r2SCAN gives an O atom (bonded to 1 In and 2 Ga; 2.84 Å from the defect) at interstitial H (charge -1; as H on metal; nearest metals Ga at 1.6 Å, Ga at 2.5 Å, In at 2.7 Å, Ga at 3.2 Å and Ga at 3.8 Å) in low-density non-crystalline InGaZnO4 (mass density 5.24 g/cm³) (remark: such values missed their lab check; a learned potential made the glass; usually not the lowest form at this charge) a C_Q(¹⁷O) of 5.23 MHz and an asymmetry parameter η of the electric field gradient tensor of 0.61.